Computed values

Sr4ZnIn3 (P4/mmm) by HSE (remark: doubtful: it includes the strain energy of another functional's geometry) -> formation enthalpy -0.37 eV atom⁻¹
tetragonal HfZn3Zr2 (P4/mmm) by AM05 (remark: doubtful: it includes the strain energy of another functional's geometry) -> formation enthalpy -0.23 eV atom⁻¹
tetragonal BaGeP2 (I-42d) by PBEsol+D3(BJ) -> formation enthalpy -0.64 eV atom⁻¹
monoclinic AsMg2Ni10P3 (C2) by r²SCAN -> formation enthalpy -0.44 eV atom⁻¹
orthorhombic OsSi2 (Cmce) by GGA-PBEsol -> formation enthalpy -0.50 eV atom⁻¹ [observed: formation enthalpy -24.6 kcal/mol (298 K)]
monoclinic S4SbSc4 (C2/m) by r²SCAN -> formation enthalpy -1.94 eV atom⁻¹
orthorhombic HfO8Ti2W (Cmmm) by MS-B86bl (remark: doubtful: it includes the strain energy of another functional's geometry) -> formation enthalpy -2.67 eV atom⁻¹
tetragonal C4NbTa2Ti (P4/mmm) by r²SCAN+SOC (remark: doubtful: it includes the strain energy of another functional's geometry) -> formation enthalpy -0.84 eV atom⁻¹
Cs3KIn6 (I-4m2) by GGA-PBEsol -> formation enthalpy -0.17 eV atom⁻¹
hexagonal Bi3SSc5 (P6_3/mcm) by HSE -> formation enthalpy -1.06 eV atom⁻¹
monoclinic In4S2Se3Te (Pm), sheet, 1 ML by PET-OMat-S (machine-learned potential) (remark: doubtful: it includes the strain energy of another functional's geometry) -> formation enthalpy -0.45 eV atom⁻¹
monoclinic AgAsSnTe3 (P2_1/m) by HSE -> formation enthalpy -0.09 eV atom⁻¹